SnTiBa$_{2}$O$_{6}$ (Pmm2), substitutional F impurity at the O site (F$_{\mathrm{O}}$) (site 5 of 5), 1 out of 24 / r2SCAN+D3(BJ) / net spin magnetisation per cell: 0.915 μ_B / max. atomic spin moment m$_{s}$: 0.223 μ_B
hafnium(IV) oxide (P$\bar{3}$m1), free-standing 2D crystal, 3 layers thick / LDA / calculated direct band gap: 4.847 eV [lab value: bulk HfO2 (phase not stated): smallest direct gap = 5.9 eV]
MnCuO$_{2}$ (P$\bar{1}$), substitutional Li impurity at the Cu site (Li$_{\mathrm{Cu}}$), 1 out of 8 / HSE03 / calculated widest gap in the density of states around E$_{F}$: 1.833 eV / calculated gap between the highest occupied and lowest unoccupied levels: 1.833 eV / net spin magnetisation per cell: 0.000 μ_B / max. atomic spin moment m$_{s}$: 3.734 μ_B
Pb3SSeTe (P3m1), (11-20) surface, 8.6 Å film / PBEsol / ionization potential: 4.58 eV
CoNiTe4 (P-3m1), (10-10) surface, 13.3 Å film / PBE / specific surface energy: 0.52 J/m^2
alpha-germanium(II) telluride, (11$\bar{2}$0) surface plane, 6.3 Å thin film / HSEsol / ionization potential: 5.35 eV
beta-cristobalite silicon(IV) oxide (I$\bar{4}$2d), (1 1 0) surface plane, 12.5 Å thin film / r2SCAN / conduction band minimum below the vacuum level: 4.28 eV [lab value: SiO2 (amorphous): electron affinity = 0.9 eV (298 K)]
BiSb$_{3}$Se$_{3}$Te$_{3}$ (P1), substitutional As impurity at the Sb site (As$_{\mathrm{Sb}}$) (next to 2 Se and 4 Te), 1 out of 9 / PBE+D3(BJ) / lattice parameter a: 4.159 Å / cell length b: 7.197 Å / lattice parameter c: 10.10 Å / mean dopant-site bond length (CN = 6): 2.884 Å / relative change in volume per atom: -1.014 %
ZrHfSiO$_{6}$ (P1) / PBEsol (remark: doubtful: the cell and its end members may not have kept one structure) / energy relative to the composition-weighted average of HfZr$_{2}$O$_{6}$ and HfSi$_{2}$O$_{6}$ in their C2 forms: -2.971 meV atom⁻¹
PtLi$_{2}$Sb (F$\bar{4}$3m), (1 1 0) surface plane, 18.0 Å thin film / PBE / avg. NN distance r$_{NN}$: 2.669 Å / vertical distance between the film's topmost and bottommost nuclei: 16.32 Å / minimum interatomic distance: 2.554 Å
Ru$_{3}$Ta (Pm$\bar{3}$m), (1 1 1) surface plane, 4.5 Å thin film / PBEsol / density of states within about 0.2 eV of the Fermi energy: 1.191 states/eV per atom
Fe2Ni (P-3m1), (0001) surface, 12.1 Å film / revPBE / E$_{vac}$ − E$_{F}$: 3.87 eV
anti-CdCl2-type Cs2O (R-3m), (11-20) surface, 6.2 Å film / HSE06@PBE / calculated electronic band gap: 2.04 eV [lab value: bulk Cs2O (R-3m): band gap = 2.0 eV]
BeFeNiSi (F-43m) / PET-OMat-S (machine-learned potential) / formation energy per atom: -0.48 eV/atom
GaAlPAs (Cm) / PBEsol / average volume per atom: 21.5 Å³/atom
IrTiO$_{4}$, (100) thin film, ~10 Å thick ({110} of the parent tetragonal lattice) / PBE / E$_{vac}$ − E$_{F}$: 5.79 eV